When randomly distributed Ru_Al substitutional defects in Ru2Al3 in I4/mmm (12.0 per 100 lattice sites, i.e. 20% of the Al sublattice, ferromagnetic initialization) is calculated with r²SCAN on PBEsol geometries (remark: a cell changed shape, which a film might not allow; this functional tends to overestimate metals' moments), the density of states at the Fermi level is 0.43 states/(eV atom).

We ran PBEsol on rescaled r²SCAN geometries on a freestanding 1.85-nm-thick (111)-oriented thin film of ScAl in Pm-3m (19 atomic planes thick, aluminum outermost on each side) and found that its density of states at the Fermi level is 0.473 states/(eV atom).

When randomly placed Si atoms on Al sites in NiAl in Pm-3m (11.8 per 100 lattice sites, or 24% of the Al sites) is calculated with LDA on PBEsol geometries, the density of states at the Fermi level is 0.33 states/(eV atom).

When randomly placed N atoms on Ni sites in Ni2Al3 in P-3m1 (6.0 per 100 lattice sites, or 15% of the Ni sites) is calculated with r²SCAN on PBEsol geometries (remark: many defects may have changed form on relaxing), the density of states at the Fermi level is 0.25 states/(eV atom).

When a freestanding 0.97-nm-thick (010)-oriented thin film of HfSi2 (hafnium disilicide) in Cmcm (6 atomic layers, Si termination top and bottom, bulk-truncated d_12(Si–Hf) = 2.10 Å) is calculated with PBEsol + non-self-consistent spin-orbit coupling on rescaled r²SCAN geometries, the density of states at the Fermi level is 0.707 states/(eV atom).

When a freestanding 0.92-nm-thick (010)-oriented thin film of Ni2Si (dinickel silicide) in Pnma (5-atomic-layer-thick film) is calculated with PBEsol on rescaled r²SCAN geometries, the density of states at the Fermi level is 0.574 states/(eV atom).

We ran PBEsol on rescaled r²SCAN geometries on a freestanding nanowire (growth direction [0001], diameter 0.79 nm) of Ti (titanium) in P6_3/mmc (13 atoms/cell) (remark: partly reconstructed from the ideal cut; a lower magnetic state may have been missed) and found that its density of states at the Fermi level is 1.06 states/(eV atom).

We ran PBEsol on rescaled r²SCAN geometries on a freestanding 2.45-nm-thick (0001)-oriented thin film of Ta2N (tantalum heminitride) in P-3m1 (15 atomic layers, Ta termination top and bottom, bulk-truncated d_12(Ta–N) = 1.26 Å) and found that its density of states at the Fermi level is 0.354 states/(eV atom).

We ran GGA-PBEsol on randomly placed Ge atoms on Al sites in CuAl2 in I4/mcm (11.9 per 100 lattice sites, or 18% of the Al sites) and found that its density of states at the Fermi level is 0.29 states/(eV atom).

When a freestanding 0.46-nm-thick (10-10)-oriented thin film of Al3Ir in P6_3/mmc (4 atomic planes thick, aluminum outermost on each side) is calculated with RPBE on rescaled r²SCAN geometries (remark: partly reconstructed from the ideal cut), the density of states at the Fermi level is 0.433 states/(eV atom).

When randomly distributed In_Al substitutional defects in Al3Sc (scandium trialuminide) in Pm-3m (25.0 defects per 100 lattice sites, i.e. 33% of the Al sublattice) is calculated with LDA on PBEsol geometries, the density of states at the Fermi level is 0.38 states/(eV atom).

We ran GGA-PBEsol on vacancies created by randomly removing Si atoms in CoSi2 (cobalt disilicide) in Fm-3m (12.1 per 100 lattice sites, i.e. 18% of the Si sublattice, ferromagnetic initialization) (remark: the lattice partly rebuilt itself on relaxing; a cell changed shape, which a film might not allow; not fully relaxed) and found that its density of states at the Fermi level is 0.38 states/(eV atom).